Computed values

r2SCAN+U predicts that VFe2O4F2 (P21, no. 4) has a net moment of 0.11 μB/atom.
r2SCAN+U predicts that Fe5Rb4O10 (I-4, no. 82) has a net moment of 0.00 μB/atom.
r2SCAN gives NpAgCsS3 (Cmcm, no. 63) a net moment of 0.50 μB/atom.
r2SCAN+U gives Co5Li3O10 (C2/c, no. 15) a net moment of 0.00 μB/atom.
r2SCAN gives NaGeSbO5 (C2/c, no. 15) a net moment of 0.00 μB/atom.
r2SCAN gives KRbO2 (Imm2, no. 44) a net moment of 0.00 μB/atom.
r2SCAN gives CaLiN (Pnma, no. 62) a net moment of 0.00 μB/atom.
PBE predicts that GaGd3S6 (Cmc21, no. 36) has a net moment of 0.00 μB/atom.
r2SCAN gives Co2FeMn (F-43m, no. 216) a net moment of 2.41 μB/atom.
r2SCAN+rVV10 predicts that KAu3S2 (R-3m) has a net moment of 0.00 μB/atom.
r2SCAN predicts that Fe3MnSi2 (P-3m1, no. 164) has a net moment of 1.61 μB/atom.
PBEsol predicts that VCrKO6 (P-1, no. 2) has a net moment of 0.00 μB/atom.
r2SCAN gives Rh2LiGe2 (P4/mbm, no. 127) a net moment of 0.00 μB/atom.
r2SCAN+U predicts that VFeO4 (F-43m, no. 216) has a net moment of 0.00 μB/atom.
r2SCAN+U predicts that MnNiAc2O6 (C2/m, no. 12) has a net moment of 0.50 μB/atom.
r2SCAN predicts that CrFeMnS4 (Imma, no. 74) has a net moment of 0.43 μB/atom.
r2SCAN gives Pt4PdLi4O12 (C2/c, no. 15) a net moment of 0.00 μB/atom.
r2SCAN gives Np3K2O10 (I4/mmm, no. 139) a net moment of 0.00 μB/atom.
PBE predicts that CaY3H6 (P-3m1) has a net moment of 0.00 μB/atom.
r2SCAN predicts that Ti2TaSiC2 (P63/mmc) has a net moment of 0.00 μB/atom.
r2SCAN+D4 gives AsSeI (P21/c, no. 14) a net moment of 0.00 μB/atom.
r2SCAN predicts that In3Ti5 (P4/mmm, no. 123) has a net moment of 0.00 μB/atom.
r2SCAN+U gives TcTiSr3O7 (I4mm, no. 107) a net moment of 0.00 μB/atom.
PBE gives UCo (I213) a net moment of 0.00 μB/atom.